- C15 YPt2 (111)/orthorhombic PbO (100) junction: r²SCAN+rVV10 minimum atom–atom distance between film and substrate 2.22 Å, interface dipole 0.782 eV
- cubic YB6 (110)/orthorhombic Si2CN4 (100) junction: r²SCAN+rVV10 minimum atom–atom distance between film and substrate 1.49 Å, interface dipole 0.676 eV
- hexagonal Hf (10-11)/tetragonal Cu2ZnSiTe4 (103) junction: r²SCAN+rVV10 minimum atom–atom distance between film and substrate 2.67 Å, interface dipole -0.392 eV
- orthorhombic NiGe (011)/orthorhombic AlInN2 (110) [wurtzite (10-10)] junction: r²SCAN+rVV10 minimum atom–atom distance between film and substrate 1.91 Å, interface dipole 0.936 eV
- L12 VRh3 (100)/rock-salt CdO (100) junction: r²SCAN+rVV10 minimum atom–atom distance between film and substrate 1.77 Å, interface dipole 1.64 eV
- hexagonal Pr (0001)/trigonal CaIr2P2 (0001) junction: r²SCAN+rVV10 minimum atom–atom distance between film and substrate 2.76 Å, interface dipole -0.953 eV
- tetragonal BaNb4O6 (100)/orthorhombic AgCuS (010) junction: r²SCAN+rVV10 minimum atom–atom distance between film and substrate 2.51 Å, interface dipole -1.78 eV
- cubic BaMoO3 (100)/tetragonal SrO2 (001) junction: r²SCAN+rVV10 minimum atom–atom distance between film and substrate 1.69 Å, interface dipole -1.84 eV